diamond cubic Si in Fd-3m, Sb on Si's site next to a vacancy of Si, charge -2, spin 1/2, about D3d symmetry, nucleus: Si with 4 Si at 2.34 to 2.37 Å, 2.34 Å from the atom with the most spin, mean of 12 alike by PBEsol on HSE06 geometries (remark: probably depends on the cell's size; sensitive to the k-mesh; the isotropic part lacks core polarization) → Si-29 contact hyperfine constant 3.04 MHz, axial component b of the ²⁹Si hyperfine tensor (A∥ = a + 2b) 0.22 MHz
α-quartz SiO2 in P3221, C on O's site, charge 0, spin 1, about C1 symmetry, nucleus: Si with 3 O at 1.61 to 1.62 Å and 1 C at 1.79 Å, 1.79 Å from the atom with the most spin, the lower in isotropic coupling's size of 2 such by r2SCAN on HSE06 geometries (remark: the isotropic part lacks core polarization) → Si-29 contact hyperfine constant 33.3 MHz, axial component b of the ²⁹Si hyperfine tensor (A∥ = a + 2b) 1.88 MHz
β-Si₃N₄ in P6₃/m, hydrogen in an interstitial position adjacent to a silicon-on-nitrogen antisite, charge -1, spin 1/2, on the N site with 3 Si at a mean 1.74 Å, about C1 symmetry, nucleus: Si with 3 N at 1.71 to 1.79 Å and 1 Si at 2.14 Å, 2.14 Å from the atom with the most spin by r2SCAN on HSE06 geometries (remark: this charge is never the stable one; the isotropic part lacks core polarization) → Si-29 contact hyperfine constant 25.6 MHz, axial component b of the ²⁹Si hyperfine tensor (A∥ = a + 2b) -2.60 MHz
4H-SiC in P63mc, Cl on C's site next to interstitial H, 4H polytype, charge +1, spin 1/2, on the quasi-cubic site of C, about C1 symmetry, nucleus: Si with 4 C at 1.87 to 1.90 Å, 3.31 Å from the atom with the most spin by HSE06 (remark: the isotropic part lacks core polarization) → Si-29 contact hyperfine constant -61.3 MHz, axial component b of the ²⁹Si hyperfine tensor (A∥ = a + 2b) -2.60 MHz